defect chalcopyrite cobalt thiogallate
functional: Boltzmann equation in r2SCAN
remark: without scattering by spins
ratio of the lattice thermal conductivity in r2SCAN at 300 K in the best direction to that in the worst: 1.3
lattice thermal conductivity in r2SCAN at 300 K in the worst direction: 15.35 W/(m K)
mean lattice thermal conductivity at 300 K by the Boltzmann equation in r2SCAN: 16.87 W/(m K)